Q: What does r2SCAN+D3(BJ) give for Hf2Te3OCl4 (Cm)?
A: The formation energy is -1.67 eV per atom.

Task: estimate the r2SCAN-L result for PbTe2 (#140).
Answer: formation energy -0.29 eV per atom

Task: estimate the RPA@r2SCAN result for B4N5Sc (#44).
Answer: formation energy -1.00 eV per atom

Q: What does r²SCAN give for Co7Cu5 (#156)?
A: The formation energy is 0.07 eV per atom.

Q: What does HSE06 give for Cu2HgS2Se2Sn (#1) (under 4 GPa)?
A: The theoretical band gap is 0.54 eV.

Q: What does rVV10 give for C6H6N2O4S (#9) ([001], [010] shear strain component = +0.75%)?
A: The theoretical smallest direct gap is 2.511 eV.

Q: What does PBEsol give for Li10O9Zn4 (#137)?
A: The electron effective mass is 0.50 electron masses.

Task: estimate the HSE06 result for AgF5Mg2 (#63).
Answer: longest distance from Ag to its first shell of neighbours 2.441 Å